Calculated properties

Compound & Space group & Case & Method & Remark & Result \\
\hline
PtCd2Zn & P4/mmm & +1% uniaxial strain along [001] & GGA-PBEsol & doubtful & E_strained − E_unstrained 0.268 meV/atom; axial stress under uniaxial loading (tensile positive) 0.851 GPa \\
trigonal MnFe2Ni9 & P-3m1, trigonal & [1-100] axis strained uniaxially by +1.5% & SevenNet-0 (machine-learned potential) & - & E_strained − E_unstrained 1.338 meV/atom; axial stress under uniaxial loading (tensile positive) 2.545 GPa \\
graphite (carbon) & P6_3/mmc, hexagonal & (0001) in-plane biaxial strain of +1% & DFT-LDA & - & E_strained − E_unstrained 6.091 meV/atom; average in-plane stress (σ_xx + σ_yy)/2 (tensile > 0) 12.49 GPa \\
cubic cesium aluminate (CsAlO2) & Fd-3m, cubic & (001) in-plane biaxial strain of +2% & GGA-PBE & - & E_strained − E_unstrained 4.225 meV/atom; average in-plane stress (σ_xx + σ_yy)/2 (tensile > 0) 2.009 GPa \\
rhombohedral ordered Sc0.8In0.2N & R-3m, rhombohedral & (0001) in-plane biaxial strain of -1% & DFT-LDA & - & E_strained − E_unstrained 3.738 meV/atom; average in-plane stress (σ_xx + σ_yy)/2 (tensile > 0) -5.160 GPa \\
monoclinic In2Ga3AlN6 & Cm, monoclinic & (100) in-plane biaxial strain of +2.4% & GFN1-xTB (tight binding) & - & E_strained − E_unstrained 6.942 meV/atom; average in-plane stress (σ_xx + σ_yy)/2 (tensile > 0) 3.218 GPa \\
cubic Mo4GaSe8 & F-43m, cubic & (001) in-plane biaxial strain of -0.8% & GGA-PBEsol & - & E_strained − E_unstrained 1.375 meV/atom; average in-plane stress (σ_xx + σ_yy)/2 (tensile > 0) -1.284 GPa \\
monoclinic Mg6ZnO7 & C2/m, monoclinic & (100) in-plane biaxial strain of +0.5% & rigid-ion Morse (force field) & - & E_strained − E_unstrained 0.518 meV/atom; average in-plane stress (σ_xx + σ_yy)/2 (tensile > 0) 1.724 GPa \\
rhombohedral CdZnSi2O6 & R3, rhombohedral & +3% strain along the [1-100] axis, no transverse cell relaxation & GGA-PBEsol & - & E_strained − E_unstrained 9.654 meV/atom; axial stress under uniaxial loading (tensile positive) 10.24 GPa \\
NaLaTi2O6 & I-42m & -1.2% biaxial strain in the (001) plane & GGA-PBEsol & - & E_strained − E_unstrained 3.606 meV/atom; average in-plane stress (σ_xx + σ_yy)/2 (tensile > 0) -3.974 GPa \\
trigonal TiSn3S4Se4 & P3m1, trigonal & [0001] axis strained uniaxially by -1% & PBE+D3(BJ) & - & E_strained − E_unstrained 0.394 meV/atom; axial stress under uniaxial loading (tensile positive) -0.347 GPa \\
Mg2AsI & R3m & +3% biaxial strain in the (0001) plane & DFT-LDA & - & E_strained − E_unstrained 13.39 meV/atom; average in-plane stress (σ_xx + σ_yy)/2 (tensile > 0) 2.216 GPa \\
rhombohedral LaNdBi2 & R-3m, rhombohedral & (0001) in-plane biaxial strain of +1.5% & PET-OMat-S (machine-learned potential) & - & E_strained − E_unstrained 2.709 meV/atom; average in-plane stress (σ_xx + σ_yy)/2 (tensile > 0) 0.812 GPa \\
orthorhombic IrCoAl4 & Cmmm, orthorhombic & [100] axis strained uniaxially by +0.75% & MACE-MPA-0 (machine-learned potential) & - & E_strained − E_unstrained 0.798 meV/atom; axial stress under uniaxial loading (tensile positive) 2.136 GPa \\
cubic CsHgCl3 & Pm-3m & -0.75% uniaxial strain along [110] & PBEsol+D3 & - & E_strained − E_unstrained 0.196 meV/atom; axial stress under uniaxial loading (tensile positive) -0.290 GPa \\
rhombohedral InGa2AlO6 & R3, rhombohedral & +1.5% strain along the [0001] axis, no transverse cell relaxation & SevenNet-0 (machine-learned potential) & - & E_strained − E_unstrained 1.988 meV/atom; axial stress under uniaxial loading (tensile positive) 4.048 GPa \\
tetragonal HfZrSi2O8 & I-4m2, tetragonal & +3% strain along the [001] axis, no transverse cell relaxation & GGA-PBE & - & E_strained − E_unstrained 12.31 meV/atom; axial stress under uniaxial loading (tensile positive) 11.81 GPa \\
orthorhombic PdSeS & Pca2_1, orthorhombic & shear strain of +3.38% between the [010] and [001] directions & GGA-PBEsol & - & E_strained − E_unstrained 0.410 meV/atom; shear stress τ 0.197 GPa \\
cubic lead metasilicate (PbSiO3) & Pm-3m, cubic & shear strain of +4.5% between the [001] and [110] directions & DFT-LDA & - & E_strained − E_unstrained 13.96 meV/atom; shear stress τ 10.05 GPa \\
tetragonal ordered InP0.5As0.5 & P-4m2, tetragonal & (001) in-plane biaxial strain of +2.4% & GGA-PBEsol & - & E_strained − E_unstrained 7.112 meV/atom; average in-plane stress (σ_xx + σ_yy)/2 (tensile > 0) 1.756 GPa \\
zinc-blende AlAs & F-43m & -3% biaxial strain in the (001) plane, other dimensions held & GFN1-xTB (tight binding) & - & E_strained − E_unstrained 19.32 meV/atom; average in-plane stress (σ_xx + σ_yy)/2 (tensile > 0) -5.159 GPa \\
orthorhombic Al2SnO5 & Cmcm, orthorhombic & under biaxial strain of +1.6% in the (001) plane, other dimensions fixed & rigid-ion Morse (force field) & - & E_strained − E_unstrained 7.856 meV/atom; average in-plane stress (σ_xx + σ_yy)/2 (tensile > 0) 7.029 GPa \\
BiSb3SeTe5 & R3m & -1.5% uniaxial strain along [1-100] & PET-MAD-S 1.6+D3(BJ) (machine-learned potential) & - & E_strained − E_unstrained 1.001 meV/atom; axial stress under uniaxial loading (tensile positive) -0.705 GPa \\
cubic perovskite barium zirconate & - & [111] axis strained uniaxially by +1% & rigid-ion Morse (force field) & - & E_strained − E_unstrained 0.986 meV/atom; axial stress under uniaxial loading (tensile positive) 2.143 GPa \\